Task: estimate the r2SCAN+rVV10 result for Li3CaMnN3 (R-3).
Answer: formation energy -0.8 eV/atom

Task: estimate the r²SCAN result for Li4PtHgGe2 (R3m).
Answer: volume 15 Å³/atom

Q: What does r²SCAN give for PdCuAu (I4mm)?
A: The density is 13.90 g/cm³, the cohesive energy is 3.92 eV/atom and the states at Fermi level is 0.29 per eV per atom.

Task: estimate the GGA-PBE result for YBC (Cmcm).
Answer: volume 13 Å³/atom

Q: What does r2SCAN+rVV10 give for GeNF (Iba2)?
A: The net magnetic moment is 0.0 μB/atom.

Q: What does r2SCAN+U+V (U and V by linear response) give for RbMnBr3 (P63/mmc) (element: Mn)?
A: The largest moment of an atom by r2SCAN+U+V is 4.60 μB.

Task: estimate the r²SCAN result for ordered SmMg1.5Zn0.5 (R-3m) (remark: 4f moments left out).
Answer: net magnetic moment 0.0 μB/atom

Q: What does r2SCAN+rVV10 give for BaAg2Hg2O4 (P4/nbm)?
A: The calculated band gap is 1.3 eV.

Task: estimate the r2SCAN+U result for Sr2FeOsO6 (P4/mmm).
Answer: largest atomic moment 3.87 μB, magnetisation 0.00 T and lead of parallel spins over the best other order -219.8 meV per magnetic atom

Task: estimate the r²SCAN result for Ti2FeSi2 (P4/mbm).
Answer: largest atomic moment 2.25 μB, magnetisation 0.00 T, size of the spin polarisation at Fermi level 0.0 % and lead of parallel spins over the best other order -39.4 meV per magnetic atom

Q: What does GGA-PBE give for WRuP (Pnma)?
A: The net magnetic moment is 0.0 μB/atom.

Q: What does r2SCAN+rVV10 give for CrThO4(IO3)2 (P212121)?
A: The volume is 15 Å³/atom.

Q: What does GGA-PBE give for ZrPdSb (Pnma)?
A: The density is 8.85 g/cm³, the energy above competing phases is -12 meV/atom, the cohesive energy is 4.94 eV/atom and the states at Fermi level is 0.47 per eV per atom.

Task: estimate the r2SCAN+D4 result for ZrNb2Br6 (P-1) (spin polarisation off).
Answer: calculated least direct gap 1.06 eV

Task: estimate the r²SCAN result for NaGdRhH6 (F-43m).
Answer: formation energy -0.5 eV/atom

Task: estimate the r²SCAN result for RbCoO2 (Cmcm).
Answer: density 3.75 g/cm³, energy above competing phases 13 meV/atom and cohesive energy 4.22 eV/atom
When RbCoO2 (orthorhombic, Pbca) is measured, the density is 4.46 g/cm³ (powder, directly measured, not X-ray density).

Task: estimate the the RPA on formation and cohesion (on PBEsol's orbitals) result for half-Heusler LiCdAs (F-43m) (remark: from grey As).
Answer: formation energy by the RPA -0.54 eV per atom

Q: What does r²SCAN give for NiSnF6 (R-3)?
A: The net magnetic moment is 0.0 μB/atom.

Q: What does r²SCAN give for SrMgSiO4 (Pnma)?
A: The calculated least direct gap is 5.35 eV.

Task: estimate the a study of an altermagnet's splitting in HSE06 (with r2SCAN+U's k-mesh correction) result for FeSbO4 (I41/a) (remark: from a coarse k-mesh).
Answer: mean altermagnetic splitting in HSE06 0.047 eV

Task: estimate the r²SCAN result for Zr2OsPt (Cmcm) (spin polarisation off).
Answer: density 12.79 g/cm³, cohesive energy 7.14 eV/atom and states at Fermi level 0.39 per eV per atom

Task: estimate the r²SCAN result for Ni2CdB (C2/m).
Answer: volume 11 Å³/atom

Q: What does GGA-PBE give for Sc4TiNi2Si (I4/mcm)?
A: The volume is 18 Å³/atom.

Q: What does HSE give for Lu2ZnO4 (Fd-3m)?
A: The calculated band gap is 4.2 eV.